First-principles data

According to DFT-r2SCAN, AlV3Zr2 (space group #194) has a formation energy of -0.15 eV per atom.

According to DFT-PBE, CaCl2 (space group P42/mnm) has a density of 2.11 g/cm³, an energy above competing phases of -241 meV/atom and a cohesive energy of 4.04 eV/atom. Experiment gives CaCl2 (Pnnm) a cohesive energy of 290.7 kcal/mol, or 4.202 eV per atom. Experiment gives CaCl2 (hydrophilite, Pnnm) a density of 2.2 g/cm³ (X-ray).

At the DFT-r2SCAN level, Tc2NiO8 (space group #147) shows a formation energy of -1.46 eV per atom.

At the r²SCAN+rVV10 level, BiSb3Te3 (space group #160) shows a density of 6.90 g/cm³, an energy above competing phases of 11 meV/atom and a cohesive energy of 2.77 eV/atom.

According to DFT-r2SCAN, Li4MnCl6F (space group I-4m2) has a density of 2.03 g/cm³, an energy above competing phases of 53 meV/atom and a cohesive energy of 3.48 eV/atom.

According to HSE06+D3, Au4AgI5 (space group #121) has a magnetic moment of 0.00 μB per atom.

At the DFT-HSE06 level, CsPO3 (space group #14) shows a computed band gap of 7.12 eV.

According to r²SCAN+U, V3O4 (space group #109) has a formation energy of -2.41 eV per atom.

At the r²SCAN+rVV10 level, NaH3S2O8 (space group #1) shows a volume of 11.7 Å³ per atom.

At the r²SCAN+U level, Cr2Lu3F15 (space group #166) (remark: the magnetic order is undecided) shows a largest atomic moment of 2.41 μB, a magnetisation of 0.00 T and a lead of parallel spins over the best other order of 0.0 meV per magnetic atom.

At the DFT-r2SCAN level, NiFeP (space group #189) shows a density of 7.12 g/cm³ and a states at Fermi level of 0.49 per eV per atom.

According to DFT-r2SCAN, a neutral oxygen-site vacancy in BiLuBa2O6 (space group #148) has an energy of a vacancy of the most electronegative element of 2.99 eV and a change of the net moment by a vacancy of 0.00 μB.

According to DFT-r2SCAN, Cr2MnO6 (space group #58) has a volume of 9.3 Å³ per atom.

According to r²SCAN+rVV10, AlK2F5 (space group #123) has a magnetic moment of 0.00 μB per atom.

According to r²SCAN+rVV10, foordite (Nb2SnO6) has a shear modulus of 61 GPa and a Young's modulus of 156 GPa.

According to DFT-HSE06, AuAgCl2 (space group #12) has a computed band gap of 3.30 eV.

At the DFT-r2SCAN level, ordered Zr0.2Ti0.8N (space group #166) shows a density of 5.86 g/cm³, an energy above competing phases of 36 meV/atom, a cohesive energy of 6.74 eV/atom and a states at Fermi level of 0.41 per eV per atom.

At the r²SCAN+rVV10 level, WOsKO6 (space group #46) shows a volume of 14.8 Å³ per atom.

According to DFT-r2SCAN, Ir6FeMn3 (space group #139) has a formation energy of -0.30 eV per atom.

At the r²SCAN+rVV10 level, OsSb2Te (space group #5) shows a formation energy of -0.12 eV per atom.

At the DFT-HSE06 level, Ca3B2O4F4 (space group #5) shows a computed band gap of 7.44 eV.

At the r²SCAN+U level, ReNbO6 (space group #146) shows a computed band gap of 2.18 eV.

At the r²SCAN+rVV10 level, ordered TiI0.5Br1.5 (space group #31) shows a formation energy of -1.24 eV per atom.

At the DFT-PBE level, Ir3OsCe2Si4 (space group #115) shows a bulk modulus of 162 GPa.